Q: What does GGA-PBEsol give for a sheet of PtSSe?
A: The conduction band minimum below the vacuum level is 4.37 eV.

Task: estimate the GGA-PBE result for a freestanding sheet of ordered Mg0.5Cd0.5Cl2.
Answer: conduction band minimum below the vacuum level 3.56 eV

Task: estimate the LDA result for a freestanding sheet of ordered Sn0.5Ge0.5Bi2S4.
Answer: conduction band minimum below the vacuum level 5.41 eV

Q: What does PW91 give for a freestanding sheet of lead dioxide?
A: The conduction band minimum below the vacuum level is 6.83 eV.

Task: estimate the TPSS result for a freestanding sheet of In5GaSe6 (+2.4% equibiaxial in-plane strain).
Answer: conduction band minimum below the vacuum level 4.70 eV

Q: What does GGA-PBE give for a freestanding sheet of GeBi2Te4 (+0.5% equibiaxial in-plane strain) (remark: doubtful)?
A: The conduction band minimum below the vacuum level is 4.37 eV.

Task: estimate the rSCAN result for a sheet of CrFeBr6 (+0.8% biaxial strain in its plane) (remark: not the ground state).
Answer: conduction band minimum below the vacuum level 6.02 eV

Q: What does r2SCAN+rVV10 give for a freestanding sheet of lead selenide?
A: The conduction band minimum below the vacuum level is 2.97 eV.

Task: estimate the r2SCAN+rVV10 result for a sheet of WCrO6 (on the lattice of WMoO6) (remark: doubtful).
Answer: conduction band minimum below the vacuum level 8.31 eV

Q: What does PBE+D3(BJ) give for a freestanding sheet of BiSbSeTe2 (remark: doubtful)?
A: The conduction band minimum below the vacuum level is 4.54 eV.

Q: What does r²SCAN give for a freestanding sheet of palladium ditelluride (-2% equibiaxial in-plane strain)?
A: The conduction band minimum below the vacuum level is 3.80 eV.

Task: estimate the GGA-PBEsol result for a freestanding sheet of ZrSSe (fixed PtSSe cell).
Answer: conduction band minimum below the vacuum level 5.29 eV

Task: estimate the GGA-PBE result for a sheet of VReSe2S2 (-1% uniaxial strain in its plane, at right angles to a shortest lattice vector) (remark: doubtful).
Answer: conduction band minimum below the vacuum level 4.24 eV

Task: estimate the HSE03 result for a freestanding sheet of WTeSe (+1.5% equibiaxial in-plane strain).
Answer: conduction band minimum below the vacuum level 3.50 eV

Task: estimate the LAK result for a freestanding sheet of tungsten sulfoselenide (+2.25% uniaxial strain along the shortest lattice vector, other dimensions fixed) (remark: doubtful).
Answer: conduction band minimum below the vacuum level 3.74 eV

Task: estimate the GGA-PBEsol result for a freestanding sheet of SnPtS4 (+1% equibiaxial in-plane strain).
Answer: conduction band minimum below the vacuum level 4.99 eV